| crystal | symmetry | theory | states at the Fermi level per eV per atom of its element (Y 4d) | states at the Fermi level per eV per atom of its element (Rh 4d) | states at the Fermi level per eV per atom of its element (Si 3p) |
|---|---|---|---|---|---|
| Rh5 Si2 Y1 | Immm | r2SCAN | 0.32 | 0.65 | 0.20 |